DFT results

2×2 adatom structure of clean Si(111), reaction SiH2Cl2(g) → SiH2Cl* + Cl* (dissociative adsorption; SiH2Cl goes to the Si rest atom and Cl to the Si adatom) at an adatom and the nearest rest atom (bare Si and bare Si), surface cell area 1.54 nm² | transition-state theory on rev-vdW-DF2//r2SCAN+rVV10 (remark: r2SCAN+rVV10 missed its lab check on barriers) | lg(k/s⁻¹), adsorbed state → TS, at 800 °C 10.4 | lg(k/s⁻¹), adsorbed state → TS, at 1000 °C 10.6
the reaction NiCl2* → NiCl* + Cl* on Ni/Si-terminated NiSi(111) | RPBE//rev-vdW-DF2 (remark: it probably has a faster way to split) | reaction barrier measured from the adsorbed reactant 0.18 eV | transition-state energy relative to the gas-phase reactant -2.77 eV
reaction Ru(EtCp)2(g) + 4 chd(g) → Ru(s) + 19/3 C6H6(g) + 6 H2(g), chd: 1,3-cyclohexadiene | CCSD(T) with measured sublimation enthalpies | ΔHr at 298 K 0.18 eV
single gas-phase pair of neutral Li and Rh atoms, lowest electronic state found, interaction energy divided by the bare nuclear Coulomb repulsion | scalar-relativistic r2SCAN (remark: not checked against measurements) | screening function Φ(R = 0.1 Å) 0.470 | screening function Φ(R = 0.125 Å) 0.405 | screening function Φ(R = 0.15 Å) 0.351 | screening function Φ(R = 0.2 Å) 0.275 | screening function Φ(R = 0.25 Å) 0.223 | screening function Φ(R = 0.3 Å) 0.181
adsorbed Ir(CH3C(O)CC(CH3)O) on Ir(211) | r2SCAN+rVV10//rev-vdW-DF2 (remark: the same calculation in rev-vdW-DF2 missed its lab check) | energy of formation from Ir(s), CH4(g), H2O(g) and H2(g) 4.63 eV
polar orthorhombic HfO2 (space group 29) with a cation-site Ti fraction of 12.5%, (001) layer strained biaxially by -2%, random alloy modelled by a single Hf28Ti4O64 SQS, no domain walls, long axis as 1 and polarization direction as 3, fluorite taken as the nonpolar reference | DFT-LDA (remark: not checked against measurements) | C44 95 GPa | C55 108 GPa | C66 158 GPa
α-quartz silicon dioxide (space group No. 154), (C_Si + F_O) complex, charge 0, spin 1/2, about C1 symmetry, nucleus: O with 1 C at 1.36 Å and 1 Si at 1.64 Å, 1.36 Å from the atom with the most spin | r2SCAN on HSE06 geometries | e²qQ/h for ¹⁷O -9.15 MHz | Voronoi atomic spin population ρ 0.088 electrons
a free-standing (100) film of 6 cation layers cut from θ (C2/m) Al2O3, indexed on a 11.8 × 2.9 × 5.6 Å cell, 2×1 cell, with 1 NH3 taken up on each face per 33 Å² cell | one-shot HSE06 on r2SCAN+rVV10 orbitals and geometries (remark: not checked against measurements; sensitive to the arrangement of H; the k-mesh can miss a band edge) | ionization energy averaged over both surfaces 5.28 eV
single gas-phase pair of neutral S and Cd atoms, collision: head-on, energy: CM frame, electronic state: lowest found | scalar-relativistic LDA (remark: not checked against measurements) | minimum interatomic separation R_min in a collision at 1 eV 1.765 angstrom | minimum interatomic separation R_min in a collision at 3 eV 1.677 angstrom | minimum interatomic separation R_min in a collision at 10 eV 1.506 angstrom | minimum interatomic separation R_min in a collision at 30 eV 1.285 angstrom | minimum interatomic separation R_min in a collision at 100 eV 1.018 angstrom | minimum interatomic separation R_min in a collision at 300 eV 0.795 angstrom
gas-phase reaction SiCl3(NEt2) → SiCl3 + NEt2 | a collision-limit estimate on ωB97M-V//PBE0-D3(BJ) (remark: not checked against measurements) | log10 k∞ (s⁻¹), upper bound, 200 °C -25.4 | log10 k∞ (s⁻¹), upper bound, 300 °C -17.5 | log10 k∞ (s⁻¹), upper bound, 400 °C -12.0
gas-phase dissociation ZrCpCl → ZrCl + Cp | ωB97M-V//ωB97X-D3(BJ) (remark: not checked against measurements; a ground state's spin is unsure) | bond strength (BDE, 0 K) 4.98 eV
gaseous GeMe3(SiMe3), name: trimethyl(trimethylsilyl)germane | ωB97M-V without VV10//ωB97X-D3(BJ) | dipole moment μ 0.45 D
dissociation of adsorbed SiClI2 into adsorbed SiI2 and Cl on the Co/Si-terminated CoSi(100) surface | RPBE//rev-vdW-DF2 | reaction barrier measured from the adsorbed reactant 0.57 eV
C54 TiSi2 (space group Fddd), Ga on Si's site | r2SCAN meta-GGA (remark: not checked against measurements) | lowest eigenvalue of the elastic dipole tensor (positive for lattice expansion) 2.6 eV | P2, elastic dipole tensor eigenvalue with P1 ≤ P2 ≤ P3 (positive for expansion) 3.3 eV | highest principal component of the elastic dipole tensor, P_max (positive for expansion of the host) 4.5 eV
trigonal LN, B_Li | HSE06 hybrid DFT | shortest B–O bond length, q = +2 1.41 angstrom | B off-site displacement, q = +2 0.70 angstrom | shortest B–O bond length, q = +1 1.39 angstrom | B off-site displacement, q = +1 0.67 angstrom
transfer of one Cl atom from adsorbed Al(Me-amd)Cl2 to the Al/Ni-terminated NiAl(110) surface to give adsorbed Al(Me-amd)Cl, Me-amd: N,N'-dimethylacetamidinate | rev-vdW-DF2 (remark: the saddle has no imaginary mode on a rigid slab; close to its periodic image, so may depend on the cell's size; DFT didn't follow the whole path) | dTS(Al-Cl), breaking bond 4.06 angstrom | q_Bader(ads) at the TS -0.36 e | ZPVE correction to the forward barrier height -0.03 eV
the reaction Rh(CH2CHCHCH2)(Cp)* → Rh(cyclo[CCHCHCHCH])(CH2CHCHCH2)* + H* on Rh(111) | rev-vdW-DF2 (remark: this method puts whole depositions too far uphill) | ΔE of reaction with adsorbates at infinite separation -0.86 eV
ZB indium(III) phosphide, Ge_P, q = -1, no scattering by free electrons or holes | r2SCAN + T-matrix and Boltzmann transport (remark: this method missed its lab check on dopants that give free carriers; the defect's scattering is probably a little low) | lattice thermal conductivity at 300 K for a defect concentration of 1 × 10¹⁷ cm⁻³ 64.1 W/(m·K) | κ_lat(300 K) at a defect concentration of 1×10¹⁸ cm⁻³ 63.2 W/(m·K) | lattice thermal conductivity (LTC) with 1 × 10^19 defects/cm^3 at T = 300 K 56.5 W/(m·K) | lattice thermal conductivity at 300 K for a defect concentration of 1 × 10²⁰ cm⁻³ 36.2 W/(m·K) | 300 K lattice thermal conductivity at a defect density of 1E21 cm-3 18.8 W/(m·K)
gas-phase Al(CH3)3 + AlI3 ligand-exchange product complex before dissociation into Al(CH3)2I and Al(CH3)I2, 2S+1 = 1 | PBE0-D3(BJ)//ωB97X-D3(BJ) (remark: not checked against measurements) | ΔH_298 with respect to the isolated reactants -149.0 kJ/mol
SiH2Cl2 adsorbed on hydroxylated wurtzite ZnO(0001) with 5.6 bridging OH per nm², associative (non-dissociative) adsorption at 0.92 nm⁻² | r2SCAN+rVV10 (remark: the slab has an unscreened polarization field; at best metastable, as a reacted form is lower in r2SCAN+rVV10; a bond of the surface opens) | E_def(surface) 1.37 eV | adsorbate distortion energy 1.75 eV | interaction energy between the distorted adsorbate and distorted surface -4.84 eV | nonlocal dispersion contribution to the adsorption energy -0.31 eV | ΔZPVE upon adsorption 0.03 eV | highest normal-mode wavenumber of the adsorbate in the harmonic approximation 2238 1/cm
amorphous SiOCN with 11 at.% H (Si40O40N18C10H14 model), reaction Si-C + HF → Si-F + H-C of one molecule with one Si-C bond, at one 1.98 Å bond picked for a low transition state, with the attacked Si bonded to 2 O, 1 N and 1 C, and the leaving C to 2 H and 2 Si at angles of 97°, 109° and 140° to the bond, before the molecule comes | r2SCAN+rVV10 (remark: the glass is a bond-switching model) | Bader charge on the attacked Si atom 3.04 e | Bader charge of the leaving carbon -1.33 e
a shorted capacitor of polar (Pca21) Hf0.5Zr0.5O2 (001) between Re(0001) electrodes, 8 cation planes thick, ordered alloy, hcp Re strained to fit the film, abrupt single-domain model, polarization counted from cubic fluorite | TASK on r2SCAN+rVV10 geometries (remark: the same calculation in HSE06 missed its lab check; the electrode is strained by up to 5.5%) | electron SBH at the interface on the tail side of the polarization vector 1.97 eV | electron barrier height for polarization directed toward the interface 2.65 eV | Schottky barrier for holes ΦBp (P away from the contact) 3.40 eV | hole SBH at the interface on the head side of the polarization vector 2.72 eV
single gas-phase pair of neutral Li and Au atoms, collision: head-on, energy: CM frame, electronic state: lowest found | scalar-relativistic CCSD(T) (remark: not checked against measurements) | minimum interatomic separation R_min in a collision at 1000 eV 0.358 angstrom | minimum interatomic separation R_min in a collision at 3000 eV 0.2238 angstrom
atomic H adsorbed on hydroxylated bixbyite In2O3(111), with 3.4 bridging OH per nm², 0.56/nm² coverage | rev-vdW-DF2//r2SCAN+rVV10 (remark: not checked against measurements; a self-trapped state could be lower; the gap nearly closes, so it's sensitive to the cell and method) | energy of adsorption, negative when adsorption is favorable -3.20 eV | Ead referenced to 0.5 H2 -0.77 eV
amorphous oxide with a metal composition of In:Ga:Zn = 2:1:2, In atom (bonded to 6 O; to 5 O without the defect; 3.87 Å from the defect) at interstitial H (charge -1; as H on metal; nearest metals In at 1.9 Å, In at 2.0 Å, Zn at 3.1 Å, Zn at 3.2 Å and In at 3.3 Å) | r2SCAN meta-GGA (remark: not checked against measurements; a learned potential made the glass; the structure isn't a minimum in HSE06; usually not the lowest form at this charge; without the cell's charged background, about 0.2 eV higher per unit of positive charge; with the core hole its sign may differ) | initial-state In 1s core-level binding energy shift relative to the In average in the defect-free film 0.09 eV | initial-state contribution to the In 1s binding energy shift, referenced to the same atom with no defect present -0.18 eV
wurtzite-type AlN with yttrium substituted on 16.7% of the cation sites, (0001) film under +1% biaxial strain, one quasirandom Al40Y8N48 supercell, lowest of the unconstrained polarization-reversal paths found, 48 f.u. reversed | HSE06 on r2SCAN+rVV10 geometries | calculated energy gap (at the transition state) 4.07 eV
Al in place of Hf paired with a vacancy of O at the 180° domain wall on (100) in polar orthorhombic (Pca21) Hf0.5Zr0.5O2, with the tetragonal pattern reversed and the polar layers in register, cations ordered in planes that alternate along c, charge +1, defect at (0, 0, 0) and (0.25, -0.25, -0.25) of the non-polar parent's cell, 3-fold O site, one defect per 51 Å² of wall | PBEsol on r2SCAN+rVV10 geometries (remark: not checked against measurements; the defect partly reverses its neighbours; the defect changes its form as the wall passes; a layer can be half reversed, so the wall's places are only nominal; the wall slides freely from some places; the wall is held partway through a step, so it depends on the defects' spacing; uncorrected for its images' field, which can attract the wall) | defect binding energy at the domain wall, where positive values favour binding 1.086 eV
amorphous InGaZnO4 with a low mass density of 5.53 g cm⁻³, Zn atom (bonded to 4 O; 3.15 Å from the defect) at interstitial H (charge +1; as a hydroxyl; nearest metals In at 2.5 Å, Zn at 2.6 Å, Zn at 2.8 Å, Ga at 2.9 Å and Zn at 3.2 Å) | HSE06 on r2SCAN geometries (remark: such values missed their lab check; a learned potential made the glass) | ⁶⁷Zn NQCC (C_Q) 20.5 MHz
monoclinic hafnium dioxide (space group No. 14), (La_Hf + Va_O) complex, charge -2, spin 1/2, on the O site with 3 Hf at a mean 2.08 Å, about C1 symmetry, nucleus: Hf with 6 O at 2.13 to 2.44 Å, with the most spin | HSE06 hybrid DFT (remark: hardly checked against measurements for such a metal; the orbital term is left out, and may be large; the isotropic part lacks core polarization) | principal component of A(¹⁷⁷Hf) with the smallest absolute value 69.2 MHz | intermediate-magnitude principal value of the ¹⁷⁷Hf hyperfine tensor 92.5 MHz | principal component of A(¹⁷⁷Hf) with the largest absolute value 100 MHz
wurtzite-type GaN with scandium substituted on 25% of the cation sites, (0001) film, in-plane biaxial strain +1%, a single quasi-random Ga36Sc12N48 configuration | DFT-LDA (remark: not checked against measurements) | longitudinal wave velocity along the c axis at constant electric displacement 7.12 km/s
Ni at the Σ5 (310)[001] symmetric tilt grain boundary in bcc Mo, substitutional (Mo replaced), solute loading 1.27 atoms per nm² | LAK + Landauer transport (remark: the same calculation in r2SCAN missed its lab check on pure metals' clean boundaries; may not be converged) | segregation-induced change in GB specific resistance 0.1 fΩ m² | specific resistance 0.803 fΩ m² | average electron reflection coefficient 48.7 % | Landauer conductance per unit cross-sectional area 0.6065 ×10¹⁵ S/m²
nickel tin phosphide Ni2SnP (space group No. 62), relaxed using the r2SCAN functional, b the shortest axis and a the longest | r2SCAN + Boltzmann transport with a constant mean free path (remark: this method missed its lab check; so anisotropic that a polycrystal's value can lie far from the mean) | normal Hall coefficient at 295 K (low field along a, negative for n-type conduction) 4.08 ×10⁻¹⁰ m³/C | low-field ordinary Hall constant at 295 K for a field applied along the b direction (positive if hole-like) -1.28 ×10⁻¹⁰ m³/C | RH (ordinary, B → 0, B ∥ c, T = 295 K, negative if electron-like) 1.14 ×10⁻¹⁰ m³/C | direction-averaged ordinary low-field Hall coefficient RH at 295 K (negative for electrons) 1.32 ×10⁻¹⁰ m³/C